Simulation summary

1. SrCaGe4O10 [P1]: HSE06 (remark: doubtful: it includes the strain energy of another functional's geometry) mixing energy relative to CaGe₂O₅ and SrGe₂O₅ in the P1̄ structure 0.560 meV per atom